When YPd5Ga intermetallic (P4/mmm) is calculated with DFT-PBEsol, the DOS near EF (about ±0.4 eV) is 0.463 states/eV per atom.
When Mn (P6/mmm) is calculated with WC, the DOS near EF (about ±0.4 eV) is 1.145 states/eV per atom.
When silver on the copper site (Ag(Cu)) in CuHfP2 (copper hafnium phosphide) (P4/nmm) (substituted fraction x = 1/8) is calculated with DFT (r2SCAN), the substitution energy E_sub is 1.03 eV.
When Ca2CuZn4Ge3 (calcium copper zinc germanide) (P-4m2) is calculated with DFT (LDA), the DOS near EF (about ±0.4 eV) is 0.271 states/eV per atom.